{"compound": "RhMoNb14", "space_group": "P4/mmm, #123", "method": "DFT-r2SCAN", "nearest-neighbour bond length d(Nb–Mo) [Å]": 2.81, "nearest-neighbour spacing d(Nb–Nb) [Å]": 2.82, "nearest-neighbour bond length d(Nb–Rh) [Å]": 2.82}
{"compound": "SnHfMg2N4", "space_group": "P2/m, #10", "method": "DFT-r2SCAN", "nearest-neighbour bond length d(Hf–N) [Å]": 2.20, "nearest-neighbour bond length d(Sn–N) [Å]": 2.20, "nearest-neighbour bond length d(Mg–N) [Å]": 2.25}